r2SCAN+rVV10 gives monoclinic In₃GaSe₃S in Pm, no. 6 a B_0 of 29 GPa.